DFT results

crystal, space group, system, method, remark, phonon frequency f_50 at 50% of the accumulated κph [THz], cutoff phonon mean free path for 50% accumulation of κ_lat [nm]
cubic magnesium oxide, "Fm-3m, #225", "substitutional Ge impurity at the Mg site, charge state +2, free-carrier scattering neglected, defect concentration 1 × 10²⁰ cm⁻³, T = 300 K, RTA", HSE06 (partly with r2SCAN force constants) + T-matrix and Boltzmann transport, the same calculation in r2SCAN missed its lab check on dopants that give free carriers; the defect's scattering is probably a little low, 5.6, 32
ZB gallium arsenide, -, "interstitial Fe atom, neutral defect with 2 unpaired electrons, concentration 1 × 10²⁰ cm⁻³, T = 300 K, RTA", PBEsol (partly with r2SCAN force constants) + T-matrix and Boltzmann transport, the same calculation in r2SCAN missed its lab check; leaves out scattering by the defect's spin or reorientation, 1.3, 200